Calculated properties

NiCuP2 (P-3m1, #164) by r²SCAN → density of states within about 0.2 eV of the Fermi level 0.307 states/eV per atom, mean Fermi velocity 6.986 10⁵ m/s
Ru5Cu3 (P-6m2, #187), at the lattice parameters of Ru5Pt3 by PBEsol → theoretical band gap 0.00 eV
La2AlSi (Pmc21, #26) by r²SCAN → volume 27.6 Å³ per atom
CaS2 (C2/c, #15) by SOGGA11-X → theoretical smallest direct gap 4.463 eV
Ta2TiC3 (Immm) by r²SCAN → resistivity at 300 K 16.7 μΩ cm
Mn3Cu (Pm-3m, #221) by HSE06 → theoretical band gap 0.00 eV
Al7As2Sb5 (R3m, #160), uniaxial [11-20] strain of +1% by r²SCAN → lowest optical phonon at the zone centre (negative if imaginary) 33.20 cm⁻¹
CaZrSb (P4/nmm, #129) by OFR2 → formation energy -0.86 eV per atom
Al2NP (P3m1), -0.8% biaxial strain in the (11-20) plane by PBEsol → energy relative to the unstrained cell 1.154 meV/atom, mean in-plane stress, positive in tension -1.669 GPa
HfPtNiZn (F-43m, #216), (111)-plane biaxial strain: +2% by PBEsol (remark: without LO-TO splitting) → highest zone-center phonon frequency 188 cm⁻¹
Ca3Cd2Al (P4/mmm, #123), at the lattice parameters of Ca3Mg2Al by r²SCAN → mean distance to the nearest neighbour 3.353 Å, mean distance from the Cd site to its 14 nearest neighbours 3.605 Å
LiAlSn2O6 (R3, #146) by r²SCAN → lowest optical phonon at the zone centre (negative if imaginary) 178.1 cm⁻¹, mean electronic relative permittivity 3.732, long-wavelength refractive index (mean over directions) 1.932, birefringence (extraordinary less ordinary index) -0.009